Simulation summary

[r²SCAN] InAlGaH9 in P3m1, #156 (remark: doubtful: it includes the strain energy of another functional's geometry): ΔE_mix vs. P-3m1 GaAl2H9 and P-3m1 GaIn2H9 = 10.81 meV/atom